Calculated properties

| Crystal | Symmetry | Functional | G [GPa] | Young's modulus [GPa] |
|---|---|---|---|---|
| ZnSiTeO6 | P42nm | r2SCAN | 121 | 309 |
| MnLi<sub>2</sub>C | P6/mmm, hexagonal | r2SCAN | 51 | 119 |
| Ni<sub>15</sub>Sc<sub>6</sub>Si<sub>7</sub> | R-3m, rhombohedral | r2SCAN | 75 | 196 |
| Al<sub>8</sub>Os<sub>8</sub>Ru<sub>8</sub>Ti<sub>6</sub>CsAs<sub>2</sub> | P4/mmm, tetragonal | r2SCAN | 68 | 171 |
| HfSb5Se12 | P-1 | r²SCAN+rVV10 | 8 | 20 |
| TeSeO<sub>4</sub> | Ima2, orthorhombic | r2SCAN | 22 | 56 |
| TcNiCu<sub>2</sub>O<sub>4</sub> | P-1, triclinic | r²SCAN+U | 49 | 133 |
| Cs<sub>2</sub>S<sub>4</sub>O<sub>13</sub> | P-1, triclinic | r²SCAN+rVV10 | 9 | 22 |
| Zn<sub>5</sub>I<sub>2</sub>O<sub>12</sub> | Pn-3, cubic | r2SCAN | 56 | 150 |
| Ti<sub>4</sub>In<sub>2</sub>Mn<sub>2</sub>N<sub>5</sub> | P-3m1, trigonal | r2SCAN | 81 | 202 |
| In<sub>3</sub>Pt<sub>12</sub>Ti | P4/mmm, tetragonal | r2SCAN | 77 | 207 |
| GdBi6Ge5SbTe14 | No. 8 | r²SCAN+rVV10 | 20 | 50 |
| hexagonal Li2O2 | P63/mmc | r2SCAN | 57 | 139 |
| Ni<sub>2</sub>Te | P4/nmm, tetragonal | r2SCAN | 39 | 107 |
| SbO2(OH)·H2O | Pc | r²SCAN+rVV10 | 49 | 119 |
| TaW3 | Fm-3m | r²SCAN+rVV10 | 129 | 339 |
| Pt3Te5Se | P31m | r²SCAN+rVV10 | 35 | 87 |
| Sn<sub>2</sub>HgAu<sub>2</sub>Co<sub>3</sub> | Fmmm, orthorhombic | r2SCAN | 18 | 49 |
| Ti<sub>5</sub>Si<sub>3</sub>C | P6<sub>3</sub>/mcm, hexagonal | r2SCAN | 118 | 285 |
| Pb<sub>4</sub>Mn<sub>4</sub>W | C2/m, monoclinic | r2SCAN | 11 | 32 |
| BaCeO<sub>5</sub> | Pmmm, orthorhombic | r2SCAN | 65 | 165 |
| HoPd2Ge | Pnma | r2SCAN | 47 | 125 |
| Zn<sub>7</sub>Ru<sub>9</sub>Sb<sub>8</sub> | Fm-3m, cubic | r2SCAN | 77 | 197 |
| AlCuP<sub>2</sub>Se<sub>6</sub> | R3, rhombohedral | r²SCAN+D4 | 19 | 48 |